When an In atom (neighbours O at 2.10, 2.15, 2.25, 2.28 and 2.29 Å; H at 2.09 Å; nearest metal Zn at 3.14 Å; 2.09 Å from the defect) at an O vacancy holding two H (charge 0; as two H on metals; the missing O was bonded to 3 In and 1 Ga; nearest metals In at 2.2 Å, In at 2.2 Å, In at 2.2 Å, Ga at 2.3 Å and In at 3.1 Å) in amorphous multicomponent oxide with In, Ga and Zn cations in a mole ratio of 4:1:1 is calculated with HSE06 on r²SCAN geometries (remark: such values missed their lab check, which had only other elements; a learned potential made the glass), the quadrupole coupling C_Q of ¹¹⁵In is 211 MHz and the field-gradient asymmetry η is 0.63.

We ran HSE06 on r²SCAN geometries on an In atom (bonded to 5 O; to 6 O without the defect; 2.29 Å from the defect) at an O vacancy (charge +2; the missing O was bonded to 3 In and 1 Zn; nearest metals In at 2.3 Å, In at 2.3 Å, Zn at 2.6 Å, In at 2.6 Å and In at 3.7 Å) in amorphous multicomponent oxide with In, Ga and Zn cations in a mole ratio of 5:1:3 (remark: such values missed their lab check, which had only other elements; a learned potential made the glass) and found that its quadrupole coupling C_Q of ¹¹⁵In is -131 MHz.

We ran LAK on r²SCAN geometries on an In atom (bonded to 4 O and 1 H; to 5 O without the defect; 1.90 Å from the defect) at an O vacancy holding one H (charge +1; as H on metal; the missing O was bonded to 2 In and 2 Zn; nearest metals Zn at 1.8 Å, In at 2.1 Å, In at 2.5 Å, Zn at 2.6 Å and In at 3.1 Å) in amorphous multicomponent oxide with In, Ga and Zn cations in a mole ratio of 3:1:2 (remark: such values missed their lab check, which had only other elements; a learned potential made the glass) and found that its quadrupole coupling C_Q of ¹¹⁵In is -102 MHz.

When an In atom (bonded to 4 O; to 5 O without the defect; 2.19 Å from the defect) at an O vacancy (charge 0; the missing O was bonded to 2 In and 2 Zn; nearest metals In at 1.8 Å, In at 2.2 Å, Zn at 2.5 Å and Zn at 2.6 Å) in low-density non-crystalline InGaZnO4 (mass density 5.24 g/cm³) is calculated with LAK on r²SCAN geometries (remark: such values missed their lab check, which had only other elements; a learned potential made the glass), the quadrupole coupling C_Q of ¹¹⁵In is -149 MHz.

When an In atom (bonded to 6 O; 3.61 Å from the defect) at an O vacancy (charge +2; the missing O was bonded to 1 In and 3 Zn; nearest metals Zn at 2.0 Å, Zn at 2.2 Å, Zn at 2.5 Å, In at 2.6 Å and Zn at 3.4 Å) in amorphous In-Zn oxide (In:Zn = 1:1) is calculated with HSE06 on r²SCAN geometries (remark: such values missed their lab check, which had only other elements; a learned potential made the glass), the quadrupole coupling C_Q of ¹¹⁵In is 228 MHz.

When an In atom (bonded to 6 O; to 5 O without the defect; 2.63 Å from the defect) at interstitial H (charge +1; as a hydroxyl; nearest metals Ga at 2.4 Å, In at 2.6 Å, In at 2.7 Å, In at 3.0 Å and Ga at 3.3 Å) in amorphous multicomponent oxide with In, Ga and Zn cations in a mole ratio of 2:2:1 is calculated with LAK on r²SCAN geometries (remark: such values missed their lab check, which had only other elements; a learned potential made the glass; includes a lasting rearrangement of the glass), the quadrupole coupling C_Q of ¹¹⁵In is 244 MHz.

We ran HSE06 on r²SCAN geometries on an In atom (neighbours O at 2.03, 2.11, 2.15 and 2.27 Å; H at 1.83 Å; nearest metal Ga at 3.04 Å; 1.83 Å from the defect) at interstitial H (charge -1; as H on metal; nearest metals In at 1.8 Å, In at 2.0 Å, Ga at 2.4 Å, In at 2.9 Å and In at 3.5 Å) in amorphous In-Ga oxide (In:Ga = 3:1) (remark: such values missed their lab check, which had only other elements; a learned potential made the glass; usually not the lowest form at this charge; includes a lasting rearrangement of the glass; the sign means little, as η is near 1) and found that its quadrupole coupling C_Q of ¹¹⁵In is -303 MHz and its field-gradient asymmetry η is 0.90.

We ran r2SCAN meta-GGA on an In atom (with a share of the trapped electrons; neighbours O at 2.11, 2.20, 2.28 and 2.28 Å; nearest metal In at 2.91 Å; 2.24 Å from the defect) at an O vacancy (charge 0; the missing O was bonded to 4 In; nearest metals In at 1.9 Å, In at 2.2 Å, In at 2.6 Å, In at 2.7 Å and Zn at 3.2 Å) in amorphous multicomponent oxide with In, Ga and Zn cations in a mole ratio of 2:1:1 (remark: such values missed their lab check, which had only other elements; a learned potential made the glass) and found that its quadrupole coupling C_Q of ¹¹⁵In is -186 MHz and its field-gradient asymmetry η is 0.39.

When an In atom (with a share of the trapped electrons; neighbours O at 2.13, 2.17, 2.24 and 2.41 Å; nearest metal Zn at 2.53 Å; 2.88 Å from the defect) at interstitial H (charge -1; as a hydroxyl; nearest metals Zn at 2.6 Å, In at 2.7 Å, In at 2.7 Å, Zn at 2.9 Å and In at 2.9 Å) in amorphous multicomponent oxide with In, Ga and Zn cations in a mole ratio of 2:1:2 is calculated with LAK on r²SCAN geometries (remark: such values missed their lab check, which had only other elements; a learned potential made the glass; it may ionize in a larger cell; metals trap two of the electrons, and in HSE06 such forms are almost never as stable as charge +1), the quadrupole coupling C_Q of ¹¹⁵In is -311 MHz and the field-gradient asymmetry η is 0.12.

When an In atom (bonded to 5 O at 2.05 to 2.28 Å) in In2O3 with an amorphous structure (defect-free, quenched sample 2) is calculated with HSE06 on r²SCAN geometries (remark: such values missed their lab check, which had only other elements; a learned potential made the glass), the quadrupole coupling C_Q of ¹¹⁵In is -154 MHz.

We ran r²SCAN with semicore states on an In atom (bonded to 5 O at 2.06 to 2.15 Å) in amorphous In-Ga mixed oxide with a molar In-to-Ga ratio of 1:1 (defect-free, quenched sample 1) (remark: such values missed their lab check, which had only other elements; a learned potential made the glass) and found that its quadrupole coupling C_Q of ¹¹⁵In is 287 MHz.

We ran LAK on r²SCAN geometries on an In atom (bonded to 6 O; 3.68 Å from the defect) at interstitial H (charge -1; as a hydroxyl; nearest metals In at 2.6 Å, In at 2.6 Å, In at 2.8 Å, In at 2.9 Å and In at 3.0 Å) in amorphous multicomponent oxide with In, Ga and Zn cations in a mole ratio of 10:1:1 (remark: such values missed their lab check, which had only other elements; a learned potential made the glass; it may ionize in a larger cell; metals trap two of the electrons, and in HSE06 such forms are almost never as stable as charge +1; includes a lasting rearrangement of the glass) and found that its quadrupole coupling C_Q of ¹¹⁵In is 162 MHz.

When an In atom (bonded to 5 O at 2.04 to 2.54 Å) in amorphous multicomponent oxide with In, Ga and Zn cations in a mole ratio of 1:3:2 (defect-free, quenched sample 4) is calculated with LAK on r²SCAN geometries (remark: such values missed their lab check, which had only other elements; a learned potential made the glass), the quadrupole coupling C_Q of ¹¹⁵In is -212 MHz.

We ran LAK on r²SCAN geometries on an In atom (bonded to 5 O at 2.12 to 2.37 Å) in amorphous In-Ga-Zn oxide (In:Ga:Zn = 1:1:4) (defect-free, quenched sample 3) (remark: such values missed their lab check, which had only other elements; a learned potential made the glass) and found that its quadrupole coupling C_Q of ¹¹⁵In is -195 MHz.

When an In atom (bonded to 5 O; to 6 O without the defect; 2.63 Å from the defect) at interstitial H (charge +1; as a hydroxyl; nearest metals Ga at 2.6 Å, In at 2.6 Å, In at 2.6 Å, In at 3.0 Å and Zn at 3.2 Å) in amorphous multicomponent oxide with In, Ga and Zn cations in a mole ratio of 3:1:1 is calculated with HSE06 on r²SCAN geometries (remark: such values missed their lab check, which had only other elements; a learned potential made the glass), the quadrupole coupling C_Q of ¹¹⁵In is -286 MHz.

We ran LAK on r²SCAN geometries on an In atom (bonded to 6 O; 3.97 Å from the defect) at an O vacancy holding two H (charge 0; as two H on metals; the missing O was bonded to 3 In and 1 Zn; nearest metals Zn at 2.1 Å, In at 2.2 Å, In at 2.3 Å, In at 2.5 Å and Zn at 3.1 Å) in amorphous multicomponent oxide with In, Ga and Zn cations in a mole ratio of 4:2:3 (remark: such values missed their lab check, which had only other elements; a learned potential made the glass) and found that its quadrupole coupling C_Q of ¹¹⁵In is -113 MHz.

When an In atom (bonded to 5 O; to 6 O without the defect; 2.48 Å from the defect) at an O vacancy holding two H (charge 0; as two H on metals; the missing O was bonded to 3 In and 1 Zn; nearest metals In at 2.1 Å, Zn at 2.3 Å, In at 2.5 Å, In at 2.6 Å and Zn at 3.4 Å) in amorphous multicomponent oxide with In, Ga and Zn cations in a mole ratio of 1:1:2 is calculated with r2SCAN meta-GGA (remark: such values missed their lab check, which had only other elements; a learned potential made the glass; includes a lasting rearrangement of the glass), the quadrupole coupling C_Q of ¹¹⁵In is 199 MHz and the field-gradient asymmetry η is 0.60.

When an In atom (bonded to 5 O; to 6 O without the defect; 2.43 Å from the defect) at an O vacancy (charge +2; the missing O was bonded to 1 In and 2 Ga; nearest metals Ga at 2.3 Å, Ga at 2.4 Å, In at 2.4 Å, Ga at 3.1 Å and Ga at 3.1 Å) in amorphous In-Ga mixed oxide with a molar In-to-Ga ratio of 2:1 is calculated with HSE06 on r²SCAN geometries (remark: such values missed their lab check, which had only other elements; a learned potential made the glass; the structure isn't a minimum in HSE06; includes a lasting rearrangement of the glass), the quadrupole coupling C_Q of ¹¹⁵In is 232 MHz.

We ran LAK on r²SCAN geometries on an In atom (bonded to 5 O; 3.70 Å from the defect) at an O vacancy holding one H (charge -1; as H on metal; the missing O was bonded to 1 In and 3 Zn; nearest metals Zn at 1.5 Å, Zn at 2.0 Å, Zn at 2.1 Å, In at 2.1 Å and In at 3.5 Å) in amorphous In-Zn mixed oxide with a molar In-to-Zn ratio of 1:3 (remark: such values missed their lab check, which had only other elements; a learned potential made the glass; it may ionize in a larger cell; metals trap two of the electrons, and in HSE06 such forms are almost never as stable as charge +1) and found that its quadrupole coupling C_Q of ¹¹⁵In is -161 MHz.

We ran r2SCAN meta-GGA on an In atom (bonded to 4 O and 1 H; to 5 O without the defect; 2.15 Å from the defect) at an O vacancy holding one H (charge +1; as H on metal; the missing O was bonded to 2 In and 2 Zn; nearest metals Zn at 1.9 Å, In at 2.0 Å, In at 2.2 Å, Zn at 2.4 Å and Zn at 3.0 Å) in amorphous multicomponent oxide with In, Ga and Zn cations in a mole ratio of 5:1:6 (remark: such values missed their lab check, which had only other elements; a learned potential made the glass) and found that its quadrupole coupling C_Q of ¹¹⁵In is 318 MHz and its field-gradient asymmetry η is 0.61.